| Compound | Symmetry | Case | Functional | Result |
|---|---|---|---|---|
| Sr2HfSnO6 | R-3 | start: r²SCAN | G0W0@r2SCAN | minimum direct gap from r²SCAN-based G₀W₀ 6.67 eV; Eg,dir − Eg (G0W0 on r2SCAN) 0.09 eV |
| ZnCN2 (zinc cyanamide) | I-4m2 | - | G0W0@r2SCAN | minimum direct gap from r²SCAN-based G₀W₀ 5.69 eV; Eg,dir − Eg (G0W0 on r2SCAN) 0.62 eV |
| Ca2BCF3 | Pcca | - | r2SCAN+rVV10 with independent particles and HSE06's gap | IPA optical dielectric constant 4.79; difference in optical absorption threshold between polarizations 2.48 eV; maximum theoretical power conversion efficiency (PCE) of a solar absorber layer 500 nm thick 26.1 %; optical absorption coefficient α at 589 nm 33.66 per μm |
| LaAuO2 | P63/mmc | - | r²SCAN | D_calc 7.87 g/cm³; energy relative to competing phases 62 meV per atom; cohesive energy per atom 5.63 eV/atom |